{"formula": "MoSi2", "sg": "I4/mmm", "case": "Li_Si center, rich limits set by the pure elements or spontaneous vacancies, ignoring other compounds", "xc": "r2SCAN", "remark": "not checked against measurements; may not be converged with the cell's size", "solution energy (Mo-rich, Li from bulk Li) [eV]": 0.25, "solution energy (Si-rich, Li from bulk Li) [eV]": 0.96}
{"formula": "a-Nb2O5", "case": "one Ar atom, at one cell's lowest site, centred 2.61 Å from the nearest atom of the undisturbed glass, closest contact Ar to O 2.77 Å", "xc": "r²SCAN+rVV10", "remark": "not checked against measurements; a learned potential made the glass", "solution energy (from the free gas, negative if bound) [eV]": 0.22, "zero-point correction to the solution energy [eV]": 0.03}
{"formula": "Ti5Si3", "sg": "P63/mcm", "case": "Au_Ti center, the lowest of the inequivalent sites", "xc": "PBEsol on r²SCAN geometries", "remark": "not checked against measurements", "solution energy (against bulk Au and bulk Ti) [eV]": 1.22}
{"formula": "a-TiO2", "case": "one Ne atom, at one cell's lowest site, centred 2.33 Å from the nearest atom of the undisturbed glass, closest contact Ne to O 2.44 Å", "xc": "rev-vdW-DF2 on r²SCAN+rVV10 geometries", "remark": "not checked against measurements; a learned potential made the glass", "solution energy (from the free gas, negative if bound) [eV]": 0.35}
{"formula": "NbC", "sg": "Fm-3m", "case": "Ru_C center", "xc": "PBEsol on r²SCAN geometries", "remark": "not checked against measurements; the ideal crystal is unstable in this method", "solution energy (against bulk Ru and diamond) [eV]": 4.95}
{"formula": "IrAl", "sg": "Pm-3m", "case": "O bound to the Ir vacancy, O next to 4 Al and 1 Ir, including the vacancy's formation, O taken from O2 gas, removed Ir referred to the pure element", "xc": "r2SCAN", "remark": "not checked against measurements; the real crystal is probably full of vacancies, unlike this ideal one", "solution energy (without zero-point energy) [eV]": -1.05, "solution energy (with zero-point energy) [eV]": -1.03}
{"formula": "Mo atom dissolved interstitially in amorphous Ta2O5", "case": "charge +5, Fermi level at mid-gap, mean over cells' lowest sites", "xc": "PBEsol on r²SCAN geometries", "remark": "not checked against measurements; a learned potential made the glass", "solution energy (against bulk Mo) [eV]": -1.51, "solution energy (against a free Mo atom) [eV]": -8.63}
{"formula": "amorphous SiO2 of low density", "case": "one CO molecule, at one cell's lowest site, centred 3.28 Å from the nearest atom of the undisturbed glass, closest contact C to O 3.23 Å", "xc": "rev-vdW-DF2 on r²SCAN+rVV10 geometries", "remark": "not checked against measurements; the glass is a bond-switching model", "solution energy (from the free gas, negative if bound) [eV]": -0.28}
{"formula": "an extra Co atom in amorphous HfSiO4", "case": "charge +3, Fermi level at mid-gap, mean over cells' lowest sites", "xc": "r²SCAN+rVV10 on r²SCAN geometries", "remark": "not checked against measurements; a learned potential made the glass", "solution energy (against bulk Co) [eV]": 2.97, "solution energy (against a free Co atom) [eV]": -1.92}
{"formula": "NiSi", "sg": "Pnma", "case": "Ag on Ni's site, rich limits set by the pure elements or spontaneous vacancies, ignoring other compounds", "xc": "PBEsol on r²SCAN geometries", "remark": "not checked against measurements", "solution energy (Ni-rich, Ag from bulk Ag) [eV]": 2.43, "solution energy (Si-rich, Ag from bulk Ag) [eV]": 1.25}
{"formula": "a-Si4O5N2", "case": "one CO2 molecule, at one cell's lowest site, centred 2.87 Å from the nearest atom of the undisturbed glass, closest contact C to O 2.86 Å", "xc": "PBE0-D3(BJ) on r²SCAN+rVV10 geometries", "remark": "not checked against measurements; a learned potential made the glass; for the intact gas, which may also react with the glass", "solution energy (from the free gas, negative if bound) [eV]": -0.45}
{"formula": "a-HfAl2O5", "case": "one H2O molecule, at one cell's lowest site, centred 2.26 Å from the nearest atom of the undisturbed glass, closest contact H to O 1.36 Å", "xc": "r²SCAN+rVV10", "remark": "not checked against measurements; a learned potential made the glass; for the intact gas, which may also react with the glass", "solution energy (from the free gas, negative if bound) [eV]": -0.56, "zero-point correction to the solution energy [eV]": 0.08}